Computed values

We ran r²SCAN on interstitial F in rhombohedral BaTiO3 (R3m) and found that its distance between F and its nearest neighbor Ti in the +1 charge state is 2.08 Å and its distance between F and its nearest neighbor O in the -1 charge state is 2.11 Å.
We ran LAK ΔSCF on r2SCAN geometries on a Ga atom (neighbours O at 1.82, 1.84 and 1.86 Å; H at 1.60 Å; nearest metal Ga at 3.09 Å; 1.6 Å from the defect) at an O vacancy holding one H (charge +1; as H on metal; the missing O was bonded to 2 In and 1 Ga; nearest metals Ga at 1.8 Å, In at 2.3 Å, In at 2.4 Å, Ga at 3.3 Å and In at 3.4 Å) in low-density amorphous InGaZnO₄ (5.24 g/cm³) (remark: not checked against measurements; a learned potential made the glass; without the cell's charged background, about 0.2 eV higher per unit of positive charge) and found that its Ga 2p XPS binding energy shift vs. the mean over Ga atoms in the defect-free film is 0.04 eV.
When wurtzite GaN with Mg on 8.33% of the cation sites and Ta on 4.17% of the cation sites (stress-free, one quasi-random Ga42Mg4Ta2N48 cell) is calculated with r2SCAN+rVV10, the effective coordination number (ECN) of N is 4.0 and the mean bond length at N sites is 1.954 Å.
When a single Ni atom adsorbed on TiN(111) with a complete O overlayer at the bulk-continuation N sites (not reacted with the substrate) is calculated with r2SCAN+rVV10 (remark: this method missed its lab check; an idealized termination), the energy gain on adsorption of an isolated atom, E(slab) + E(free atom) − E(adatom/slab) is 2.52 eV.
When the reaction Si2H6(g) → Si2H5* + H* (dissociative adsorption) at two neighbouring top atoms (bare Si and bare Si) on otherwise H-covered Si(111) (1.15 nm² cell) is calculated with HSE06-D3(BJ)//r2SCAN+rVV10 (remark: not checked against measurements), the adsorption energy of the reactant before it reacts (negative values mean binding) is -0.45 eV and the product energy referenced to the separated reactants is -2.81 eV.
We ran LDA + Kubo-Greenwood on PBEsol geometries on a random distribution of titanium vacancies in orthorhombic TiSi₂ (Fddd) (6.2 defects per 100 lattice sites, i.e. 19% of the Ti sublattice, static lattice, directionally averaged) (remark: not checked against measurements) and found that its ρ0 is 116 μΩ-cm and its residual resistivity per unit defect concentration is 19 μΩ cm per % of sites.
We ran HSE06 ΔSCF on r2SCAN geometries on the O atom (of those within 4 Å) whose 1s level changes most at an O vacancy (charge 0) in amorphous In-Ga-O with In:Ga = 2:1 (remark: not checked against measurements; a learned potential made the glass; some sites may ionize in a larger cell; some sites include a lasting rearrangement of the glass) and found that its site-averaged O 1s CLS (6 sites, site BE minus mean O BE in the defect-free film) is 0.05 eV, its O 1s binding energy minus its mean over O atoms in the defect-free film, lowest of 6 sites is -0.71 eV, its O 1s core-level binding energy shift relative to the O average in the defect-free film (maximum over 6 sites) is 0.89 eV and its 1σ of the O 1s CLS (N = 6 sites) is 0.59 eV.
When H₂O on GaN(0001) with the top Ga atoms 75% NH₂- and 25% NH₃-covered (molecular adsorbate, areal density 0.95 nm⁻²) is calculated with r2SCAN+rVV10 (remark: the slab has an unscreened polarization field), the minimum H-bond length, adsorbate O-H···N (H···acceptor distance) is 1.88 Å and the largest change in O-H bond length on adsorption is 0.024 Å.
When a chromium interstitial (Crᵢ) in hexagonal BN is calculated with r2SCAN+rVV10 with HSE06 band edges (remark: a lower state may be missing; less sure for a partly filled d or f shell; an unsure finite-size correction; the host's gap may be too narrow), the (2+/1+) thermodynamic transition level above the valence band edge is 1.43 eV and the (2+/1+) thermodynamic transition level below the conduction band edge is 4.08 eV.
We ran HSE on a nickel interstitial (Niᵢ) in wurtzite BeO (P6₃mc) (remark: a lower state may be missing; a charge may not be stable; a further charge may be stable; the carriers may be the host's own; this method missed its lab check) and found that its highest stable defect charge state is 3 e.
We ran RPBE on rescaled PBEsol geometries on the (221) face of CoSi₂ (fluorite-type, no reconstruction, stepped surface with (111) terraces ending in a full Si-Co-Si layer, edge termination ranked second in stability by PBEsol at the midpoint of the chemical potential range, minimum coordination number 4 (on Si), 1 extra Si atom per period with respect to the crystal and its terraces) (remark: not checked against measurements) and found that its vacuum work function is 4.99 eV.
We ran r2SCAN-D4//ωB97X-D3(BJ) on the reaction CoCl(CO)₃(g) + e⁻ → CoCl(CO)₂⁻(g) + CO(g) (remark: not checked against measurements; a ground state's spin is unsure) and found that its thermodynamic threshold (T = 0 K) is -0.99 eV.